DFT results

monoclinic NiSn2O5 (#11) by r2SCAN+U+rVV10 → magnetic moment 0.00 μB/atom
tetragonal ScV2Ge (#123) by r²SCAN → density 5.34 g/cm³, energy above competing phases 52 meV/atom, cohesive energy 4.79 eV/atom, states at Fermi level 0.57 per eV per atom
monoclinic CuHf2O5 (#14) by r²SCAN → volume 11.2 Å³/atom
monoclinic Ag3As2 (#10) by r2SCAN+rVV10 → magnetic moment 0.00 μB/atom
tetragonal NaLi3Sr2S4 (#129) by HSE → calculated band gap 3.54 eV
W26S53 (Pm) by r2SCAN+D4 → magnetic moment 0.00 μB/atom
monoclinic VPd3S (#9), (100)-oriented surface by r²SCAN (remark: perhaps lowered by a distortion) → surface energy 0.56 J/m2
rhombohedral InMo2N3 (#166) by r²SCAN → formation energy -0.26 eV/atom
orthorhombic Ni3InP5 (#31) by r2SCAN+rVV10 → density 5.66 g/cm³, energy above competing phases 69 meV/atom, cohesive energy 4.28 eV/atom, states at Fermi level 0.24 per eV per atom
hexagonal Mg2V3S5 (#187) by r²SCAN → shear modulus 61 GPa, Young's modulus 149 GPa
trigonal Sc4In2O9 (#165) by r²SCAN → magnetic moment 0.00 μB/atom
rhombohedral CoAu2Mo2Te5 (#166) by r2SCAN+rVV10 → density 8.74 g/cm³, energy above competing phases 349 meV/atom, cohesive energy 3.58 eV/atom, states at Fermi level 0.56 per eV per atom
AlV2O4 (I-4m2) by HSE → largest atomic moment 1.80 μB, magnetisation 0.00 T, lead of parallel spins over the best other order -217 meV per magnetic atom
hexagonal Li3Ba2EuBi3 (#193) by r2SCAN+rVV10 (remark: the magnetic order is undecided) → magnetic moment 0.78 μB/atom
TiTaMn4 (P63mc) by r²SCAN → volume 14.0 Å³/atom
tetragonal V2Se (#129) by r2SCAN+rVV10 (remark: the magnetic order is undecided) → magnetic moment 0.00 μB/atom